Within RPBE//rev-vdW-DF2, the reaction SiCl4* → SiCl3* + Cl* on Si-terminated CoSi2(111) precovered with 3.4 acac per nm² (1.49 nm² cell, acac: acetylacetonate) (remark: the layer has a lower arrangement that the search missed; the barrier may be too high, as the path starts above the reactants' lowest state; the surface itself rearranges; counts from the reactant's rearranged layer; the top may be too high, as its layer is in a higher form than the reactant's; the barrier may be too low, as DFT didn't follow the whole path) is found to have an energy of the transition state relative to the gas-phase reactant of 2.08 eV.

A freestanding 0.68 nm (11$\bar{2}$0) film of ruthenium (Ru) (space group P6$_{3}$/mmc, #194) (5 atomic planes, ordered array of 5 Cl adatoms per nm² on the upper surface) was studied in r²SCAN (remark: magnetic here, unlike the bulk, perhaps spuriously), where its height of Cl above the film's highest atom equals 1.96 Å and its shortest distance from adsorbed Cl to Ru equals 2.40 Å.

one C atom on a free-standing hexagonal BN monolayer with one N atom and its three nearest neighbours removed and the 6 atoms at the pore edge replaced by O was studied in r²SCAN+rVV10 (remark: r2SCAN+rVV10 missed the one such barrier measured; the atom pulls one of the sheet's from its place; the atom falls into the opening, which then holds it; leaving the opening costs more), where its barrier to pass through the sheet from where it lands equals 0.00 eV.

the complexation reaction [Au(C$_{2}$H$_{8}$NO)(OH)(H$_{2}$O)$_{2}$]³⁺ + C$_{2}$H$_{7}$NO = [Au(C$_{2}$H$_{7}$NO)$_{2}$(H$_{2}$O)]³⁺ + 2 H$_{2}$O in water (ligand, in any protonation state: ethanolamine) was studied in ωB97M-V/C-PCM//B3LYP-D4 with no outer waters (remark: the same calculation in ωB97M-V/SMD missed its lab check; a structure keeps a stray imaginary mode), where its log10 of the binding constant at 25 °C equals 23.6.

An ordered monolayer of the alkyne C8H6 (R-C≡CH → RCC* + ½ H2, R = phenyl) on uncoated RuAl(110) substrate (3.19 molecules/nm², 2 per cell) was studied in BEEF-vdW on rev-vdW-DF2 geometries (remark: this kind of calculation missed its lab check; r2SCAN+rVV10's magnetism here may be an artefact; such changes were mostly too negative), where its change in work function on coating equals -0.94 eV.

an extra B atom in amorphous W4N (relaxed from the largest voids, mean over sites) was studied in r²SCAN (remark: a learned potential made the glass), where its Bader charge of B (at the easiest hop's saddle) equals -0.49 e, its Bader volume of B (at the easiest hop's saddle) equals 8.7 Å³, its magnetic moment of B (at the easiest hop's saddle) equals 0 μB and its distance from B to its nearest atom (at the easiest hop's saddle) equals 1.89 Å.

Within r²SCAN+rVV10, a surface Si atom (bonded to 2 Si and 4 Ti, and to C of the adsorbate; 0.1 Å above the adsorbate-free surface's top heavy atom) beside intact adsorbed CF3 on bare (001) surface of C54-TiSi$_{2}$ (0.64 nm⁻² coverage) (remark: the thin slab distorts; the surface is metastable, as it has a lower form) is found to have a shortest bond length Si-Si of 2.49 Å, a longest bond length Si-Si of 2.56 Å, a shortest bond length Si-Ti of 2.60 Å, a longest bond length Si-Ti of 2.95 Å and a bond length Si-C (to the adsorbate) of 1.98 Å.

Within HSE06, Ge on La's site next to Ge on La's site in hexagonal La2O3 (space group P-3m1) (charge -1, spin 1/2, about C1 symmetry, nucleus: La with 7 O at 2.30 to 2.93 Å, 3.82 Å from the atom with the most spin) (remark: this charge is never the stable one; the isotropic part lacks core polarization) is found to have an isotropic ¹³⁹La hyperfine coupling a of 31.7 MHz and an axial ¹³⁹La hyperfine coupling b (A∥ = a + 2b) of 2.47 MHz.

Within ωB97M-V/C-PCM//B3LYP-D4, the Si-H bond of SiH$_{2}$(SiH$_{3}$)-H, a cluster model of Si, cleaved in water by F⁻ with NH$_{4}$⁺ (explicit solvation by 3 extra waters, 1 molar etchant in preassociated form, associative channel) (remark: this method missed its lab check; the change with temperature is unreliable) is found to have a log10 of the Eyring rate per bond in s⁻¹ (80 °C, 1 mol/L of preassociated etchant) of -1.7.

An O atom (bonded to 1 In, 1 Ga and 1 Zn; 3.23 Å from the defect) at an O vacancy holding one H (charge -1; as H on metal; the missing O was bonded to 1 In, 2 Ga and 1 Zn; nearest metals Ga at 1.6 Å, Ga at 1.8 Å, Zn at 2.5 Å, In at 2.8 Å and Ga at 3.3 Å) in amorphous In-Ga-Zn oxide (In:Ga:Zn = 2:3:1) was studied in r²SCAN (remark: not checked against measurements; a learned potential made the glass; metals trap two of the electrons, and in HSE06 such forms are almost never as stable as charge +1; without the cell's charged background, about 0.2 eV higher per unit of positive charge; with the core hole its sign may differ), where its initial-state O 1s binding-energy shift (relative to its element's mean in the defect-free film) equals -0.06 eV and its initial-state O 1s binding-energy shift (relative to the same atom without the defect) equals 0.19 eV.

An O atom (bonded to 4 Zn; to 5 Zn without the defect; 2.81 Å from the defect) at an O vacancy (charge 0; the missing O was bonded to 1 Ga and 3 Zn; nearest metals Zn at 1.6 Å, Zn at 1.7 Å, Ga at 1.8 Å, Zn at 2.3 Å and Zn at 3.5 Å) in a-Ga-Zn-O (cation ratio Ga:Zn = 1:2) was studied in r²SCAN (remark: such values missed their lab check; a learned potential made the glass), where its quadrupole coupling C_Q of ¹⁷O equals 3.32 MHz and its field-gradient asymmetry η equals 0.77.

Within r²SCAN on r²SCAN+rVV10 geometries, a Hf atom (in C12H30HfN3; bonded to 3 N, and to 2 O of the surface) of reacted Hf(NEt2)4 (split into C12H30HfN3 (on O) and C4H10N (on Mo)) on O(2×1)/Mo(110) with threefold-hollow adsorption at θ_O = 0.5 (0.55 nm⁻² coverage) (remark: other products may be lower) is found to have a Bader charge of Hf (ground state) of 2.37 e, a Bader charge of Hf (with the core hole, counting its charge) of 2.32 e and an adsorbate's gain of Bader electrons with the core hole (which overstates the charge transfer) of 0.66.